Simulation summary

Compound	Space group	Case	Method	Remark	E − E_ref per 6-atom cell (ref. = spin state with local moments up to 0.19 μB and a summed moment of 0.84 μB) [eV]
Ta2N	P-3m1	freestanding nanowire (growth direction [10-10], diameter 0.44 nm), wire stoichiometry Ta4N2, 6 atoms in the 1D unit cell, competing state with no spin polarization	RPBE on rescaled r²SCAN geometries	functionals differ widely on its moments	0.013